diamond(111), with one H on each top C atom, band of the antisymmetric deformation of CH3 bonded to Si (6 modes per cell) at the reacting site after the step C-H* + SiMe3(NMe2) → C-SiMe3* + HNMe2, 0.9 nm² cell by r²SCAN+rVV10 (remark: not checked against measurements; the product may have lower forms) -> absolute IR intensity A per cell (E-field perpendicular to the surface) 5.0 km/mol
bare Si(001)-2×1, band of the Si-Si stretch of SiH2 bonded to two Si (mixed with the motion of the slab's own bonds; the lower in wavenumber of 2 such; one mode per cell) at the reacting site after the step SiH2(g) → SiH2* (at the two atoms of one dimer (bare Si and bare Si)), 2.4 nm² cell by DFT (PBEsol) (remark: not checked against measurements; the product may have lower forms; less sure, as it couples to atoms that were held; rough, from few k-points) -> IIR per cell (in-plane, x + y) 3.6 km/mol
(0001) face of beta-Si3N4 carrying 6.0 NH2 sites and 6.0 NH sites per nm², band of the skeletal bend at C bonded to Mo and O (mixed with the skeletal bend at Mo bonded to five C and N; the higher in wavenumber of 2 such; 2 modes per cell) at the reacting site after the step Mo(CO)6 → Mo(CO)5* + CO, 1.5 nm² cell by rev-vdW-DF2 (remark: not checked against measurements; the product may have lower forms) -> absolute IR intensity A per cell (E-field perpendicular to the surface) 0.0 km/mol
bare Ge(001)-2×1, band of the rock of SiH3 bonded to Si (2 modes per cell) at the reacting site after the step Si2H6(g) → Si2H5* + H* (at neighbouring atoms of two dimers in one row (bare Ge and bare Ge)), 2.6 nm² cell by r²SCAN+rVV10 (remark: not checked against measurements; this method's intensities are noisy on Si and Ge, and weak ones by twofold or more; the product may have lower forms) -> absolute IR intensity A per cell (E-field perpendicular to the surface) 6.4 km/mol
amorphous SiO2 with 4.1 OH/nm², band of the bend of OH bonded to Si (mixed with the Si-O stretch of OH bonded to Si; motion of the slab's own bonds; one mode per cell) at the reacting site after the step O-H* + Si2Cl6 → O-Si(SiCl3)Cl2* + HCl (SiCl3 = trichlorosilyl), 1.5 nm² cell by r²SCAN+rVV10 (remark: not checked against measurements; one small patch, and a learned potential made the glass; the product may have lower forms) -> absolute IR intensity A per cell (E-field perpendicular to the surface) 50 km/mol
hydroxylated MgO(111), with 13.1 bridging OH per nm², band of the O-H stretch of OH bonded to three Mg (4 modes per cell) at the reacting site before the step O-H* + SiMe3(NMe2) → O-SiMe3* + HNMe2, 0.9 nm² cell by r²SCAN+rVV10 (remark: not checked against measurements) -> absolute IR intensity A per cell (E-field perpendicular to the surface) 8.7 km/mol
hydroxylated (-111)-oriented monoclinic HfO2 surface with 2.3 × 10¹⁴ terminal and 2.3 × 10¹⁴ bridging OH per cm², band of the skeletal bend at C bonded to Mo and O (mixed with the skeletal bend at Mo bonded to five C and O; skeletal bend at O bonded to C and Hf; the 3rd highest in wavenumber of 3 such; 4 modes per cell) at the reacting site after the step Mo(CO)6 → Mo(CO)5* + CO, 1.3 nm² cell by r²SCAN+rVV10 (remark: not checked against measurements; the product may have lower forms) -> absolute IR intensity A per cell (E-field perpendicular to the surface) 0.7 km/mol
bare Al(111), band of the Al-Cl stretch of Cl bonded to Al (one mode per cell) at the reacting site after the step HfCl4 → HfCl3* + Cl*, 1.1 nm² cell by r²SCAN+rVV10 (remark: not checked against measurements; the product may have lower forms) -> absolute IR intensity A per cell (E-field perpendicular to the surface) 12 km/mol
bare molybdenum (110) substrate, band of the S-C stretch of CH2 bonded to C and S (mixed with the skeletal bend at Mo bonded to 10 Mo and S; one mode per cell) at the reacting site after the step EtSH → SEt* + H* (EtSH dissociates at a bond to H), 1.1 nm² cell by rev-vdW-DF2 (remark: not checked against measurements; the product may have lower forms) -> absolute IR intensity A per cell (E-field perpendicular to the surface) 0.4 km/mol
α-Al2O3(0001) (hydroxylated, bridging OH: 15.3 nm⁻²), band of the C-C stretch of CH bonded to two C (the higher in wavenumber of 2 such; one mode per cell) at the reacting site after the step O-H* + Hf(MeCp)2Me(OMe) → O-Hf(MeCp)2(OMe)* + CH4, 1.4 nm² cell by DFT (PBEsol) (remark: not checked against measurements; the product may have lower forms) -> absolute IR intensity A per cell (E-field perpendicular to the surface) 0.1 km/mol
AlN(10-10), with one NH2 on each top Al and one H on each top N, band of the Al-N stretch of NH2 bonded to Al (mixed with the motion of the slab's own bonds; the lower in wavenumber of 2 such; 2 modes per cell) at the reacting site before the step N-H* + MoO2Cl2 → N-MoO2Cl* + HCl, 0.9 nm² cell by r²SCAN+rVV10 (remark: not checked against measurements) -> absolute IR intensity A per cell (E-field perpendicular to the surface) 1.8 km/mol
a-Si2N2O surface (1.7 NH2 nm⁻², 3.4 OH nm⁻², 3.4 NH nm⁻²), band of the O-H stretch of OH bonded to Si (the lower in wavenumber of 2 such; one mode per cell), 1.2 nm² cell by rev-vdW-DF2 (remark: not checked against measurements; one small patch, and a learned potential made the glass) -> absolute IR intensity A per cell (E-field perpendicular to the surface) 14 km/mol